The band of the rock of CH3 bonded to N (mixed with the rock of CH3 bonded to C; the lower in wavenumber of 2 such; 7 modes per cell) at the reacting site after the step Hf(NEtMe)4 → Hf(NEtMe)3* + NEtMe* on bare Si(100), with buckled dimers (p(2×2)) (1.2 nm² cell) was studied in DFT (PBEsol) (remark: not checked against measurements; the product may have lower forms), where its IIR per cell (E ⊥ surface) equals 5.2 km/mol.

The band of the bend of OH bonded to Si (the higher in wavenumber of 2 such; one mode per cell) at the reacting site after the step O-H* + SiH3(NiPr2) → O-SiH3* + HNiPr2 on α-cristobalite SiO2(101) surface with 4.9 single silanol groups per nm² (1.6 nm² cell) was studied in DFT (PBEsol) (remark: not checked against measurements; the product may have lower forms; less sure, as it couples to atoms that were held; rough, from few k-points), where its IR intensity per cell summed over both in-plane directions equals 39 km/mol.